DFT results

Fe$_{4}$CoPd$_{2}$Ni in I4/mmm, no. 139 | HSE06 (remark: doubtful: it includes the strain energy of another functional's geometry) | ΔE$_{f}$ -0.2 eV per atom
Ta3NbB4 in Pm-3m | PBEsol | incompressibility 264 GPa
LaPdBi$_{2}$ in P4/nmm, no. 129 | r2SCAN | DOS near E$_{F}$ (about ±0.2 eV) 0.625 states/eV per atom
KNaPdS$_{2}$ in Cmc2$_{1}$, no. 36, neutral missing Pd atom (VPd), 50-atom supercell | r2SCAN | calculated HOMO-LUMO energy gap ΔE$_{HL}$ 0.000 eV
Hf$_{5}$MoFe$_{4}$(110) in P4/mmm, no. 123, t$_{film}$ = 4.4 Å | PBEsol+DMFT | largest long-lived d-shell local moment in the paramagnetic state 0.505 μ_B | largest unscreened (instantaneous) d-shell local moment 1.810 μ_B | quasiparticle mass renormalisation 1.345
PbSn$_{5}$SeS$_{5}$ in P1, no. 1 | r2SCAN (remark: doubtful: it relaxed to a cell whose proportions differ from the given one's by over 8%) | hole eff. mass (directional harmonic avg.) 0.435 m_e | E$_{mix}$ (ref. PbSn$_{5}$Se$_{6}$ and PbSn$_{5}$S$_{6}$, both C2/m) -8.137 meV/atom
HfAgCuIn(110) in F$\bar{4}$3m, no. 216, t$_{film}$ = 11.5 Å | HSE06 (remark: doubtful) | DOS near E$_{F}$ (about ±0.2 eV) 0.385 states/eV per atom
ScPdAuZn(110) in F$\bar{4}$3m, no. 216, t$_{film}$ = 13.5 Å | HISS+SOC (remark: doubtful: it includes the strain energy of another functional's geometry) | surface energy σ 1.2 J/m²